- orthorhombic Bi₃TaO₇ [No. 20]: HSE electron Fermi-surface complexity factor calculated with the HSE06 hybrid functional 2.1, HSE06 electron effective mass along the lightest direction 1.44 m_e, effective mass m* of electrons along the axis of largest mass from the HSE06 hybrid functional 2.18 m_e, HSE06 minimum direct CB1–CB2 splitting near the CBM 0.11 eV, assured electron complexity factor (HSE06) 0.9, assured m*_DOS,e (HSE06) 1.09 m_e
- triclinic Bi₄O₇ [No. 2]: HSE electron Fermi-surface complexity factor calculated with the HSE06 hybrid functional 1.5, HSE06 electron effective mass along the lightest direction 0.64 m_e, effective mass m* of electrons along the axis of largest mass from the HSE06 hybrid functional 2.88 m_e, HSE06 minimum direct CB1–CB2 splitting near the CBM 1.01 eV, assured electron complexity factor (HSE06) 1.5, assured m*_DOS,e (HSE06) 1.48 m_e
- chernovite (yttrium arsenate): HSE electron Fermi-surface complexity factor calculated with the HSE06 hybrid functional 1, HSE06 electron effective mass along the lightest direction 0.45 m_e, effective mass m* of electrons along the axis of largest mass from the HSE06 hybrid functional 0.50 m_e, HSE06 minimum direct CB1–CB2 splitting near the CBM 1.99 eV, assured electron complexity factor (HSE06) 1, assured m*_DOS,e (HSE06) 0.47 m_e
- orthorhombic Be₂PN₃ [No. 36]: HSE electron Fermi-surface complexity factor calculated with the HSE06 hybrid functional 1, HSE06 electron effective mass along the lightest direction 0.40 m_e, effective mass m* of electrons along the axis of largest mass from the HSE06 hybrid functional 0.79 m_e, HSE06 minimum direct CB1–CB2 splitting near the CBM 0.27 eV, assured electron complexity factor (HSE06) 1, assured m*_DOS,e (HSE06) 0.56 m_e
- In2Si2O7 [C2/m]: HSE electron Fermi-surface complexity factor calculated with the HSE06 hybrid functional 1, HSE06 electron effective mass along the lightest direction 0.37 m_e, effective mass m* of electrons along the axis of largest mass from the HSE06 hybrid functional 0.43 m_e, assured electron complexity factor (HSE06) 1, assured m*_DOS,e (HSE06) 0.38 m_e, minimum direct CB1–CB2 splitting near the CBM (HSE06, up to 5 eV) 3.52 eV